With r²SCAN+rVV10, we obtain for tetragonal FrLiCdPo2 (space group I-4m2, tetragonal) a mean Bader basin volume (Fr) of 44.4 Å³, a mean Bader basin volume (Li) of 4.2 Å³, a mean Bader basin volume (Cd) of 25.8 Å³ and a mean Bader basin volume (Po) of 53.3 Å³.
With r²SCAN+U, we obtain for hexagonal Zn2Mo3O8 (space group P63mc, hexagonal) a gap slope with pressure of -1.4 meV/GPa, a calculated gap slope with log volume of 0.26 eV, a calculated least direct gap slope with log volume of 0.24 eV and a hydrostatic bulk modulus of 187 GPa.
Calculations on orthorhombic Y5Rh2Au2 (space group Cmce, orthorhombic) with r²SCAN yield a nearest neighbours (Rh–Rh) of 2.74 Å, a nearest neighbours (Y–Rh) of 2.91 Å and a nearest neighbours (Y–Au) of 2.98 Å.
Calculations on cubic Ba2HfTiS6 (space group Fm-3m, cubic) with r²SCAN yield a distance to the next valence band of 0.00 eV.
With r²SCAN, we obtain for La2Pt3CuAs4 (space group P-4m2) a colour CIELAB (L*) of 73, a colour CIELAB (a*) of -4, a colour CIELAB (b*) of -3 and a colour CIELAB (C*) of 4.
With r²SCAN+rVV10, we obtain for trigonal Rb2LiGaCl6 (space group P-3m1, trigonal) a field gradient Vzz (Cl) of 12.0 ×10²¹ V/m², a field gradient's asymmetry (Cl) of 0.18, a quadrupole coupling size (Cl) of 23.6 MHz and a highest NQR line (Cl) of 11.9 MHz.
With r²SCAN+rVV10, we obtain for CsAgZnS2 (space group Cmme) an energy of formation of -0.93 eV per atom.
Calculations on CsRh5Se8 (space group C2/m) with r²SCAN yield a mean electron mass of 1.00 electron masses.
Calculations on rhombohedral Ca3Pt8In (space group R3m, rhombohedral) with r²SCAN yield a mean Bader basin volume (Ca) of 12.6 Å³, a mean Bader basin volume (Pt) of 20.6 Å³ and a mean Bader basin volume (In) of 18.6 Å³.
With r²SCAN, we obtain for tetragonal Ba3Cu (space group P4/mmm, tetragonal) a magnetisation of 0.004 T and a spin polarisation at Fermi level of 2 %.
Calculations on ScV2O6 (space group Cm) with r²SCAN+U yield a bulk modulus of 47 GPa.
With r²SCAN, we obtain for Sc4Ru2ZnSn (space group R-3m) a unscreened plasma energy of free electrons of 3.61 eV, a least unscreened plasma energy over polarisations of 3.54 eV, a lowest plasmon of 13.53 eV, a sunlight absorbed by an opaque piece of 46 %, a daylight through a 10 nm film of 28 % and a width of hyperbolic range of 0.00 eV.